| formula | system | theory | remark | result |
|---|---|---|---|---|
| bare TiN(100) | Si atom (in I3Si; bonded to 3 I, and to Ti of the surface) of reacted SiI4 (split into I3Si (on Ti) and I (on Ti)), coverage 0.86 per nm² | RPBE ΔSCF on r2SCAN+rVV10 geometries | not checked against measurements; other products may be lower | core-level Si 2p3/2 binding-energy shift (relative to Si bonded to 4 I in gaseous SiI4, after adding the adsorbate-free surface's work function) -4.92 eV |
| (2×1)-reconstructed Ge(100) surface with one Ge–OH and one Ge–H per dimer, all Ge–OH on the same side of the row | Si atom (in SiH2; bonded to 2 H, and to O and Ge of the surface) of reacted Si2H6 (split into H3OSi (with OH from the slab, on Ge) and H4Si (with no bond to the surface)), coverage 0.78 per nm² | HSE06 ΔSCF on r2SCAN+rVV10 geometries | not checked against measurements; other products may be lower | core-level Si 2p3/2 binding-energy shift (relative to Si bonded to 3 H and Si in gaseous Si2H6) -0.93 eV |
| low-cristobalite SiO₂ (101) facet terminated by single silanols at 4.9/nm² | Si atom (in C4H12NO3Si; bonded to H, O and N, and to O of the surface) of the adsorbed product of the step O-SiH2(NHtBu)* + O3 → O-SiH(NHtBu)(OOOH)* (earlier: SiH2(NHtBu)2 binds at O-H and loses NHtBu as tBuNH2), coverage 0.61 per nm² | HSE06 ΔSCF on r2SCAN+rVV10 geometries | not checked against measurements; the product may have lower forms | core-level Si 2p3/2 binding-energy shift (relative to Si bonded to 2 H and 2 N in gaseous SiH2(NHtBu)2) 1.62 eV |
| fluorinated (001) surface of monoclinic HfO₂ with a bridging F coverage of 7.6 nm⁻² | Si atom (in H6NSi2; bonded to 3 H and N; one of 2 alike) of reacted trisilylamine (split into H6NSi2 (on Hf) and SiH3 (on O)), coverage 0.95 per nm² | PBEsol ΔSCF on r2SCAN+rVV10 geometries | not checked against measurements; one of several forms of this termination; the surface is metastable, as it has a lower form; other products may be lower | core-level Si 2p3/2 binding-energy shift (relative to Si bonded to 3 H and N in gaseous SiH3(NSi2H6)) -0.96 eV |
| hydroxylated α-Al₂O₃(0001) surface with 15.3 bridging OH groups per nm² | Si atom (in a molecule with no bond to the surface; bonded to O and 3 C) of intact adsorbed SiMe3(OMe), coverage 0.73 per nm² | PBEsol ΔSCF on r2SCAN+rVV10 geometries | not checked against measurements | core-level Si 2p3/2 binding-energy shift (relative to Si bonded to O and 3 C in gaseous SiMe3(OMe)) -0.58 eV |